compound; space group; case; method; remark; result; experimental value
t-ZrO2 (112) slab in vacuum (P42/nmc, 8 cation layers); -; (a, b, c) = (3.6, 3.6, 5.2) Å for indexing, 2:1 F-for-O exchange on both faces, 2 O replaced per face per 37 Å² cell; r2SCAN on r2SCAN+rVV10 geometries; "not checked against measurements; it may have no barrier to the lower form; only metastable"; "γ_surf (mean of both faces, relative to the crystal and free HF and H2O at 0 K) -0.66 J/m^2; formation energy relative to bulk monoclinic P21/c and gas-phase HF and H2O at 0 K -109.6 meV per cation; magnitude of the vacuum-level step across the film 0.00 eV"; -
Co(243); No. 225; miscut from (111), without reconstruction; RPBE on rescaled PBEsol geometries; not checked against measurements; γ_surf 2.13 J/m^2; Co (Fm-3m): mean surface energy 2.282 J/m² (high temperature, near melting point)
vacuum-separated HfO2 (010) slab containing 6 cation planes and constructed from the non-centrosymmetric orthorhombic structure (space group Pca2_1); -; bulk P ∥ c, clean slab; LDA on r2SCAN+rVV10 geometries; "not checked against measurements; it may have no barrier to the lower form; only metastable"; "γ_surf (mean of both faces) 2.13 J/m^2; relative energy ΔE referenced to monoclinic P21/c bulk 632.1 meV per cation; magnitude of the vacuum-level step across the film 0.00 eV"; -
a free-standing (001) film of 10 cation layers cut from α-PbO2-type (Pbcn) SnO2; -; indexed on a 4.7 × 5.7 × 5.2 Å cell, bare; one-shot HSE06 on r2SCAN+rVV10 orbitals and geometries; not checked against measurements; "γ_surf (mean of both faces) 1.55 J/m^2; formation energy from the bulk rutile polymorph (P42/mnm) 322.2 meV per cation; E_rel of the parent bulk (ref. bulk rutile, P42/mnm) 59.5 meV per cation"; -